Simulation summary

GGA-PBEsol predicts that a 2D sheet of Bi₃SbSe₂Te₄ has a mixing enthalpy ΔH_mix with respect to Bi₃SbTe₆ and Bi₃SbSe₆ in the same 2D structure of 13.07 meV atom⁻¹.